GeSi2As4 (I-42m) by r²SCAN -> electron effective mass 0.29 m0
rubidium sodium scandium bromide (Rb2NaScBr6) (Fm-3m) by r2SCAN with spin–orbit coupling -> k-linear conduction-band spin-splitting coefficient 0.00 eV Å
gold rhodium fluoride (AuRhF6) (R-3) by r²SCAN -> N_v at 300 K 6.9e+20 cm^-3, ΔE to next VB (same spin) 0.00 eV, absolute VBM↑–VBM↓ separation 0.08 eV
fct CoPt by r²SCAN -> optical reflectivity R at 450 nm 64 %, optical reflectivity R at 550 nm 65 %, optical reflectivity R at 633 nm 64 %, optical reflectivity R at 650 nm 64 %
ordered Hf0.5Zr0.5O2 (I4_1/a) by r²SCAN -> C16 2.2 GPa
titanium platinum silicide (Ti2Pt3Si4) (Cmce) by r²SCAN -> Ti 3d contribution to N(E_F) in states per eV per Ti atom 1.14, Pt 5d contribution to N(E_F) in states per eV per Pt atom 0.27, Si 3p contribution to N(E_F) in states per eV per Si atom 0.15
Ta3AuC2 (P63/mmc) by r²SCAN -> ε_2^inter(0.5 eV) 92, ε_2^inter(0.75 eV) 79, ε_2^inter(1 eV) 36, ε_2^inter(1.25 eV) 27, ε_2^inter(1.5 eV) 29, ε_2^inter(2 eV) 27
strontium iron platinum oxide (Sr3Fe2PtO9) (P-3m1) by r2SCAN+U -> enthalpy of formation -2.07 eV atom⁻¹